Simulation summary

Calculations on the electron-induced heterolytic cleavage InFI2 → InFI⁺ + I⁻ in the gas phase with PBE0-D3(BJ)//ωB97X-D3(BJ) (remark: not checked against measurements) yield a minimum energy thermochemically required for the reaction at 0 K of 7.63 eV.

With PBE0-D3(BJ)//ωB97X-D3(BJ), we obtain for the gas-phase ion-pair formation e⁻ + TaCl4(OMe) → TaCl3(OMe)⁺ + Cl⁻ + e⁻ (remark: not checked against measurements) a minimum energy thermochemically required for the reaction at 0 K of 6.78 eV.

Calculations on the gas-phase dissociative ionization e⁻ + GeHMe2 → GeMe2 + H⁺ + 2 e⁻ with r2SCAN-D4//ωB97X-D3(BJ) (remark: not checked against measurements; a structure keeps a stray imaginary mode) yield a minimum energy thermochemically required for the reaction at 0 K of 16.03 eV.

With ωB97M-V//ωB97X-D3(BJ), we obtain for the gas-phase ion-pair formation e⁻ + GeH(OH)2 → Ge(OH)2⁺ + H⁻ + e⁻ (remark: not checked against measurements) a minimum energy thermochemically required for the reaction at 0 K of 9.96 eV.

Calculations on gas-phase negative ion formation via e⁻ + MoF4Cl → MoF4 + Cl⁻ with PBE0-D3(BJ)//ωB97X-D3(BJ) (remark: not checked against measurements) yield a minimum energy thermochemically required for the reaction at 0 K of -0.87 eV.

With ωB97M-V//ωB97X-D3(BJ), we obtain for HfFCl2⁻ formation by electron attachment to gas-phase HfFCl3 with loss of a neutral chlorine atom (remark: not checked against measurements) a minimum energy thermochemically required for the reaction at 0 K of 3.92 eV.

Calculations on the electron-induced loss of a singly charged nitrogen cation from gas-phase CH2FCN leaving neutral CH2FC and 2 free electrons (parent molecule: fluoroacetonitrile) with r2SCAN-D4//ωB97X-D3(BJ) yield a minimum energy thermochemically required for the reaction at 0 K of 23.53 eV.

Calculations on the gas-phase dissociative electron attachment e⁻ + Hf(MeCp)2Me(OMe) → Hf(MeCp)2(OMe)⁻ + CH3 with PBE0-D3(BJ)//ωB97X-D3(BJ) (remark: not checked against measurements) yield a minimum energy thermochemically required for the reaction at 0 K of 2.64 eV.

With r2SCAN-D4//ωB97X-D3(BJ), we obtain for the gas-phase ion-pair formation e⁻ + MeNHNH2 → CH3NNH2⁺ + H⁻ + e⁻ (parent molecule: methylhydrazine) (remark: not checked against measurements) a minimum energy thermochemically required for the reaction at 0 K of 9.51 eV.

With ωB97M-V//ωB97X-D3(BJ), we obtain for the electron-induced heterolytic cleavage IrOCl → IrO⁺ + Cl⁻ in the gas phase (remark: not checked against measurements) a minimum energy thermochemically required for the reaction at 0 K of 9.77 eV.

With CCSD(T)//ωB97X-D3(BJ), we obtain for SiH2ClSiH2⁻ formation by electron attachment to gas-phase Si2H5Cl with loss of a neutral hydrogen atom (parent molecule: chlorodisilane) (remark: not checked against measurements) a minimum energy thermochemically required for the reaction at 0 K of 1.57 eV.

Calculations on gas-phase negative ion formation via e⁻ + B(SiH3)Cl2 → B(SiH3)Cl + Cl⁻ with B2GP-PLYP-D3(BJ)//ωB97X-D3(BJ) (remark: not checked against measurements) yield a minimum energy thermochemically required for the reaction at 0 K of 1.49 eV.

Calculations on the gas-phase dissociative ionization e⁻ + SnMe2I → SnMeI + CH3⁺ + 2 e⁻ with PBE0-D3(BJ)//ωB97X-D3(BJ) (remark: not checked against measurements) yield a minimum energy thermochemically required for the reaction at 0 K of 11.41 eV.

Calculations on the electron-induced loss of a singly charged hydrogen cation from gas-phase SnH2(C2H4) leaving neutral SnH(C2H4) and 2 free electrons with CCSD(T)//ωB97X-D3(BJ) (remark: not checked against measurements) yield a minimum energy thermochemically required for the reaction at 0 K of 16.22 eV.

Calculations on dissociative electron ionisation of an isolated Mo(C6H6)(CO) molecule into Mo(C6H6)⁺, neutral CO and 2 outgoing electrons with r2SCAN-D4//ωB97X-D3(BJ) (remark: not checked against measurements) yield a minimum energy thermochemically required for the reaction at 0 K of 8.24 eV.

Calculations on the gas-phase dissociative ionization e⁻ + IrCp(C2H4)(CO) → IrCp(C2H4)⁺ + CO + 2 e⁻ with PBE0-D3(BJ)//ωB97X-D3(BJ) (remark: not checked against measurements) yield a minimum energy thermochemically required for the reaction at 0 K of 9.60 eV.

With PBE0-D3(BJ)//ωB97X-D3(BJ), we obtain for the gas-phase dissociative ionization e⁻ + SiF4(thf) → SiF4⁺ + THF + 2 e⁻ (thf: tetrahydrofuran) (remark: not checked against measurements) a minimum energy thermochemically required for the reaction at 0 K of 15.16 eV.

With r2SCAN-D4//ωB97X-D3(BJ), we obtain for the gas-phase dissociative ionization e⁻ + PhCOOH → Ph⁺ + HOCO + 2 e⁻ (parent molecule: benzoic acid) a minimum energy thermochemically required for the reaction at 0 K of 12.59 eV.

Calculations on the gas-phase dissociative ionization e⁻ + MgCp(NHMe) → Mg(NHMe) + Cp⁺ + 2 e⁻ with PBE0-D3(BJ)//ωB97X-D3(BJ) (remark: not checked against measurements) yield a minimum energy thermochemically required for the reaction at 0 K of 11.68 eV.

With CCSD(T)//ωB97X-D3(BJ), we obtain for the gas-phase dissociative ionization e⁻ + c-C4H6F2 → C4H6F (SMILES F[C]1CCC1) + F⁺ + 2 e⁻ (parent molecule: 1,1-difluorocyclobutane) a minimum energy thermochemically required for the reaction at 0 K of 22.56 eV.

Calculations on the gas-phase electron-impact dissociative ionization B(NCO)3 + e⁻ → NCO⁺ + B(NCO)2 + 2e⁻ with PBE0-D3(BJ)//ωB97X-D3(BJ) (remark: not checked against measurements) yield a minimum energy thermochemically required for the reaction at 0 K of 17.26 eV.

Calculations on the gas-phase dissociative ionization e⁻ + MoO2(NMe2) → MoO2⁺ + NMe2 + 2 e⁻ with B2GP-PLYP-D3(BJ)//ωB97X-D3(BJ) (remark: not checked against measurements; spin-contaminated) yield a minimum energy thermochemically required for the reaction at 0 K of 12.62 eV.

Calculations on HSCH2CH2S⁻ formation by electron attachment to gas-phase HSCH2CH2SH with loss of a neutral hydrogen atom (parent molecule: 1,2-ethanedithiol) with PBE0-D3(BJ)//ωB97X-D3(BJ) (remark: not checked against measurements) yield a minimum energy thermochemically required for the reaction at 0 K of 1.30 eV.

With CCSD(T)//ωB97X-D3(BJ), we obtain for the gas-phase dissociative ionization e⁻ + AlH2(OiPr) → AlH2⁺ + OiPr + 2 e⁻ (remark: not checked against measurements) a minimum energy thermochemically required for the reaction at 0 K of 12.19 eV.

With r2SCAN-D4//ωB97X-D3(BJ), we obtain for the gas-phase dissociative ionization e⁻ + La(OMe)3 → La(OMe)2 + OCH3⁺ (rearranged) + 2 e⁻ (remark: not checked against measurements) a minimum energy thermochemically required for the reaction at 0 K of 11.81 eV.

With B2GP-PLYP-D3(BJ)//ωB97X-D3(BJ), we obtain for the gas-phase dissociative electron attachment e⁻ + InCpMe2 → InMe2 + Cp⁻ (remark: not checked against measurements) a minimum energy thermochemically required for the reaction at 0 K of 0.86 eV.

Calculations on the gas-phase dissociative electron attachment e⁻ + Ir(Me-amd)(C2H4) → Ir(C2H4) + Me-amd⁻ (Me-amd: N,N'-dimethylacetamidinato) with ωB97M-V//ωB97X-D3(BJ) (remark: not checked against measurements) yield a minimum energy thermochemically required for the reaction at 0 K of 1.91 eV.

Calculations on the gas-phase ion-pair formation e⁻ + HfMeCl → HfMe⁺ + Cl⁻ + e⁻ with ωB97M-V//ωB97X-D3(BJ) (remark: not checked against measurements; spin-contaminated) yield a minimum energy thermochemically required for the reaction at 0 K of 7.96 eV.

Calculations on the gas-phase dissociative ionization e⁻ + SiF3(dmp) → SiF3⁺ + dmp + 2 e⁻ (dmp: 3-dimethylaminopropyl) with r2SCAN-D4//ωB97X-D3(BJ) (remark: not checked against measurements) yield a minimum energy thermochemically required for the reaction at 0 K of 13.32 eV.

With B2GP-PLYP-D3(BJ)//ωB97X-D3(BJ), we obtain for the gas-phase dissociative ionization e⁻ + SeMe(NHMe) → SeMe + NHMe⁺ (rearranged) + 2 e⁻ (remark: not checked against measurements) a minimum energy thermochemically required for the reaction at 0 K of 8.14 eV.

Calculations on the gas-phase dissociative electron attachment e⁻ + ZnEt(NEt2) → Zn(NEt2)⁻ + C2H5 with r2SCAN-D4//ωB97X-D3(BJ) (remark: not checked against measurements) yield a minimum energy thermochemically required for the reaction at 0 K of 1.52 eV.

Calculations on the gas-phase dissociative ionization e⁻ + TeMe(SH) → TeMe + SH⁺ + 2 e⁻ with CCSD(T)//ωB97X-D3(BJ) (remark: not checked against measurements) yield a minimum energy thermochemically required for the reaction at 0 K of 12.51 eV.